{"compound": "tetragonal Ta2CO", "space_group": "#123", "method": "TPSS", "remark": "doubtful: it includes the strain energy of another functional's geometry", "formation energy referenced to the Fm-3m phases of TaC and TaO [meV per atom]": -42.73}